DFT results

[r2SCAN+D4] CaSiF6 [Fm-3m] (remark: doubtful): orientationally averaged effective hole mass (harmonic average) = 4.775 m0
[DD-RSH-CAM] AgAsS4Zn [I-4]: calculated lowest direct bandgap = 3.224 eV
[WC] intermetallic NbCoNiAl [F-43m], +2% uniaxial deformation along [111], cell otherwise fixed: density of states N(E) averaged over approximately E_F ± 0.2 eV = 1.021 states/eV per atom, mean Fermi velocity ⟨v_F⟩ = 2.124 10⁵ m/s, DOS spin polarization near E_F = -24.40 %, maximum spin magnetic moment on a single atom = 0.533 Bohr magnetons
[PBEsol] hexagonal gadolinium(III) oxide, biaxially strained by -3.6% in the (10-10) plane, cell otherwise fixed: calculated band gap = 3.1 eV; vs expt.: unstrained Gd2O3 (Ia-3): band gap 5.3 eV (approximate)
[rSCAN] half-Heusler LiMgP [F-43m]: cell volume per atom = 18 Å^3/atom
[HSE06+D3] zirconium(IV) sulfide (ZrS2) [P6_3mc]: calculated lowest direct bandgap = 2.572 eV
[LDA] molybdenum(III) chloride (MoCl3) [R-3c]: maximum spin magnetic moment on a single atom = 1.581 Bohr magnetons
[PBEsol] GaGeKS4 [I-4] (remark: doubtful): orientationally averaged effective hole mass (harmonic average) = 1.913 m0